Calculated properties

## ordered ReSe0.75S1.25 (#1)
r2SCAN with spin-orbit coupling results
r2SCAN VBM valley splitting: 36 meV